Simulation summary

Calculations on rhombohedral strontium nickel fluoride (SrNiF₆) (R3̄, rhombohedral) with LDA+U (remark: doubtful) yield a reciprocal of the direction-averaged inverse hole effective mass of 3.155 m_0.

With DFT-r2SCAN, we obtain for triclinic AlKSeS (P1̄, triclinic) (P1̄ configuration, 43% heteroatomic pairs) a volume per atom of 28.5 Å^3/atom.

With DFT-r2SCAN, we obtain for monoclinic SnLi₂GeS₄ (Cm, monoclinic) (-0.5% isotropic strain within the (100) plane) an effective mass of electrons of 0.50 m_0.

Calculations on monoclinic palladium indium fluoride (PdInF₆) (P2/c, monoclinic) with DFT-PBEsol yield a volume per atom of 14.3 Å^3/atom.

With MACE-MPA-0 (machine-learned potential), we obtain for tetragonal In-Mn-Rh compound InMn₂Rh₃ (P4/mmm, tetragonal) (+1.6% [001] uniaxial strain) a volume per atom of 15.1 Å^3/atom.

Calculations on tetragonal Ag-Cd-Bi compound Ag₄Cd₄Bi (I4/mmm, tetragonal) with DFT-r2SCAN yield a volume per atom of 20.4 Å^3/atom.

Calculations on rhombohedral Sc₂S₂Se (R3̄m, rhombohedral) with HSE06+D3(BJ) yield a calculated E_gap of 2.65 eV.

Calculations on Nb2MoO8 (Cmm2) with DFT-HSE06 (remark: doubtful: it includes the strain energy of another functional's geometry) yield a formation energy from the elements of -2.47 eV per atom.